DFT results

| Formula | Space group | System | Functional | Remark | Result |
|---|---|---|---|---|---|
| Sr$_{2}$AsCl | R$\bar{3}$m, No. 166 | (10$\bar{1}$0) face, 7.7 Å thick film | r2SCAN meta-GGA | - | mean distance to the nearest neighbour 2.952 Å; distance between the film's outermost nuclei 9.630 Å; shortest distance between two atoms 2.848 Å |
| Mg-Sn compound Mg$_{2}$Sn$_{5}$ | P4/mbm, No. 127 | (100) face, 10.4 Å thick film | DFT (PBEsol) | - | mean distance to the nearest neighbour 3.042 Å; distance between the film's outermost nuclei 9.397 Å; shortest distance between two atoms 3.004 Å |
| TaVCrC$_{2}$ (tantalum vanadium chromium carbide) | R3m, No. 160 | (11$\bar{2}$0) face, 5.9 Å thick film | DFT (PBEsol) | - | mean distance to the nearest neighbour 1.961 Å; distance between the film's outermost nuclei 4.575 Å; shortest distance between two atoms 1.831 Å |
| Ba-Zn compound BaZn | - | (110)-cut slab, thickness of about 11 Å, with substitution of the outermost Ba by La | DFT (PBEsol) | - | mean distance to the nearest neighbour 3.185 Å; height between the outermost atoms 7.979 Å; distance from a replaced site to the nearest atom of the rest of the film 3.025 Å |
| Ba2Cd | I4/mmm | (110) surface, 11.9 Å film | r2SCAN meta-GGA | - | mean distance to the nearest neighbour 3.512 Å; distance between the film's outermost nuclei 9.060 Å; shortest distance between two atoms 3.509 Å |
| In$_{2}$BP$_{3}$ | I$\bar{4}$m2, No. 119 | (100) face, 3.7 Å thick film | r2SCAN meta-GGA | - | mean distance to the nearest neighbour 2.203 Å; distance between the film's outermost nuclei 3.709 Å; shortest distance between two atoms 1.887 Å |
| Sn$_{3}$AsTe$_{2}$ | C2/m, No. 12 | (001) face, 19.7 Å thick film | r2SCAN meta-GGA | - | mean distance to the nearest neighbour 2.967 Å; distance between the film's outermost nuclei 17.91 Å; shortest distance between two atoms 2.790 Å |
| Ga$_{2}$Al$_{2}$NP$_{3}$ | P3m1, No. 156 | (11$\bar{2}$0) face, 3.7 Å thick film | DFT (PBEsol) | - | mean distance to the nearest neighbour 2.115 Å; distance between the film's outermost nuclei 2.535 Å; shortest distance between two atoms 1.809 Å |
| Ti-Ta-W-Mo compound TiTa$_{2}$W$_{2}$Mo$_{4}$ | C2/m, No. 12 | (001) face, 13.4 Å thick film | r2SCAN meta-GGA | - | mean distance to the nearest neighbour 2.691 Å; distance between the film's outermost nuclei 11.15 Å; shortest distance between two atoms 2.648 Å |
| Ba$_{2}$Pd$_{6}$CuP (barium palladium copper phosphide) | R$\bar{3}$m, No. 166 | (11$\bar{2}$0) face, 10.2 Å thick film | r2SCAN meta-GGA | - | mean distance to the nearest neighbour 2.486 Å; distance between the film's outermost nuclei 9.213 Å; shortest distance between two atoms 2.260 Å |
| BaCoF$_{6}$ (barium cobalt fluoride) | R$\bar{3}$m, No. 166 | (11$\bar{2}$0) face, 7.3 Å thick film | r2SCAN meta-GGA | - | mean distance to the nearest neighbour 1.953 Å; distance between the film's outermost nuclei 6.358 Å; shortest distance between two atoms 1.802 Å |
| ZrVSb (zirconium vanadium antimonide) | - | (100)-cut slab, about 8 Å thick, orientation given in the ordered crystal's axes, with phosphorus in place of the outermost antimony | DFT (PBEsol) | doubtful | mean distance to the nearest neighbour 2.613 Å; height between the outermost atoms 5.530 Å; distance from a replaced site to the nearest atom of the rest of the film 2.474 Å |
| Ag-Cu-Al compound AgCuAl$_{3}$ | I4mm, No. 107 | (110) face, 7.9 Å thick film | r2SCAN meta-GGA | - | mean distance to the nearest neighbour 2.637 Å; distance between the film's outermost nuclei 6.094 Å; shortest distance between two atoms 2.485 Å |
| Pt-Cu compound Pt$_{4}$Cu$_{5}$ | I4/mmm, No. 139 | (001) face, 5.7 Å thick film | r2SCAN meta-GGA | - | mean distance to the nearest neighbour 2.551 Å; distance between the film's outermost nuclei 3.832 Å; shortest distance between two atoms 2.535 Å |
| Nb-Ru compound Nb$_{7}$Ru | I4/mmm, No. 139 | (100) face, 4.6 Å thick film | r2SCAN meta-GGA | - | mean distance to the nearest neighbour 2.646 Å; distance between the film's outermost nuclei 2.582 Å; shortest distance between two atoms 2.534 Å |
| ordered Sr$_{0.5}$Ca$_{0.5}$AuSn | P$\bar{3}$m1, No. 164 | (11$\bar{2}$0) face, 4.8 Å thick film | DFT (PBEsol) | - | mean distance to the nearest neighbour 2.863 Å; distance between the film's outermost nuclei 3.115 Å; shortest distance between two atoms 2.757 Å |
| Ta8Co | I4/mmm | (110) surface, 6.8 Å film | r2SCAN meta-GGA | - | mean distance to the nearest neighbour 2.723 Å; distance between the film's outermost nuclei 4.476 Å; shortest distance between two atoms 2.616 Å |
| Co$_{3}$Al$_{2}$B$_{2}$ (cobalt aluminum boride) | Cmmm, No. 65 | (100) face, 7.3 Å thick film | DFT (PBEsol) | - | mean distance to the nearest neighbour 2.078 Å; shortest distance between two atoms 1.774 Å |
| Hf$_{3}$P (hafnium phosphide) | I$\bar{4}$, No. 82 | (100) face, 10.6 Å thick film | r2SCAN meta-GGA | - | mean distance to the nearest neighbour 2.654 Å; distance between the film's outermost nuclei 9.747 Å; shortest distance between two atoms 2.549 Å |
| Ba$_{4}$SbI$_{5}$ | C2/m, No. 12 | (100) face, 10.1 Å thick film | r2SCAN meta-GGA | - | mean distance to the nearest neighbour 3.445 Å; distance between the film's outermost nuclei 7.181 Å; shortest distance between two atoms 3.354 Å |
| CuPt-ordered In2PAs | R3m | (11-20) surface, 6.3 Å film | r2SCAN meta-GGA | - | mean distance to the nearest neighbour 2.561 Å; distance between the film's outermost nuclei 4.833 Å; shortest distance between two atoms 2.516 Å |
| AgSbS2 | P4mm | (100) surface, 8.2 Å film | r2SCAN meta-GGA | - | mean distance to the nearest neighbour 2.455 Å; distance between the film's outermost nuclei 5.439 Å; shortest distance between two atoms 2.364 Å |
| La-Hf-Rh compound LaHfRh$_{2}$ | P4/mmm, No. 123 | (110) face, 4.6 Å thick film | r2SCAN meta-GGA | - | mean distance to the nearest neighbour 2.696 Å; distance between the film's outermost nuclei 2.790 Å; shortest distance between two atoms 2.556 Å |
| rock-salt indium arsenide | Fm$\bar{3}$m, No. 225 | (110) face, 12.0 Å thick film | r2SCAN meta-GGA | - | mean distance to the nearest neighbour 2.752 Å; distance between the film's outermost nuclei 10.15 Å; shortest distance between two atoms 2.730 Å |
| hafnium oxide (HfO$_{2}$) | C2/m, No. 12 | (100) face, 10.3 Å thick film | r2SCAN meta-GGA | - | mean distance to the nearest neighbour 2.002 Å; distance between the film's outermost nuclei 9.543 Å; shortest distance between two atoms 1.928 Å |
| Tl$_{5}$BiTe$_{4}$ (thallium bismuth telluride) | - | (110)-cut slab, about 9 Å thick, orientation given in the ordered crystal's axes, with silver in place of the outermost thallium | DFT (PBEsol) | - | mean distance to the nearest neighbour 2.942 Å; height between the outermost atoms 7.928 Å; distance from a replaced site to the nearest atom of the rest of the film 2.750 Å |
| YTi2Ir2 | I4/mmm | (100) surface, 4.2 Å film | r2SCAN meta-GGA | - | mean distance to the nearest neighbour 2.458 Å; distance between the film's outermost nuclei 2.196 Å; shortest distance between two atoms 2.346 Å |
| YAgS$_{2}$ (yttrium silver sulfide) | P2/m, No. 10 | (100) face, 6.5 Å thick film | HSE06 hybrid DFT | - | mean distance to the nearest neighbour 2.557 Å; distance between the film's outermost nuclei 4.769 Å; shortest distance between two atoms 2.486 Å |
| ScCu4P2 | R-3m | (11-20) surface, 3.9 Å film | r2SCAN meta-GGA | - | mean distance to the nearest neighbour 2.382 Å; distance between the film's outermost nuclei 2.237 Å; shortest distance between two atoms 2.335 Å |
| La4GeSb | P21/m | (100) surface, 12.2 Å film | r2SCAN meta-GGA | - | mean distance to the nearest neighbour 3.135 Å; distance between the film's outermost nuclei 11.98 Å; shortest distance between two atoms 2.979 Å |
| Pd-Ni-Au compound Pd$_{2}$NiAu | R$\bar{3}$m, No. 166 | (10$\bar{1}$0) face, 6.4 Å thick film | r2SCAN meta-GGA | - | mean distance to the nearest neighbour 2.574 Å; distance between the film's outermost nuclei 5.946 Å; shortest distance between two atoms 2.407 Å |
| Pt-Ag compound Pt$_{2}$Ag | P2$_{1}$/m, No. 11 | (001) face, 8.3 Å thick film | r2SCAN meta-GGA | - | mean distance to the nearest neighbour 2.694 Å; distance between the film's outermost nuclei 7.096 Å; shortest distance between two atoms 2.603 Å |